SevenNet-0 (machine-learned potential) run on TlHF2 (R-3m) finished: lowest optical phonon at the zone centre (negative if imaginary) = 87.22 cm⁻¹